Simulation summary

Cr23C6-type Fe₂₃B₆ in Fm3̄m, (111) facet
functional: r2SCAN
E_ad of O using r²SCAN: -1.19 eV
E_ad of N using r²SCAN: -1.25 eV
E_ads(N) − E_ads(O) (r2SCAN): -0.058 eV

Mn₂FeSi in F4̄3m, (110) facet
functional: r2SCAN
E_ad of O using r²SCAN: -1.384 eV

zeta-Cu₁₀Sn₃ in P6₃/m, (101̄0) facet, slab: large
functional: r2SCAN
E_ad of O using r²SCAN: 0.494 eV

TiNb₂C₂ in R3̄m, (011̄5) facet, slab: large
functional: r2SCAN
E_ad of O using r²SCAN: -3.234 eV